* excess Sn atom in non-crystalline W2N, optimized from starting points in the largest free-volume pockets, avg. over sites: PBEsol on r2SCAN geometries (remark: the same calculation in r2SCAN missed its lab check; a learned potential made the glass; a lower path may be missing; the glass settled further at some sites; single hops understate the barrier to diffusion) minimum migration energy for one hop 2.86 eV, solution energy at the saddle point of the lowest-barrier hop, relative to bulk Sn 3.49 eV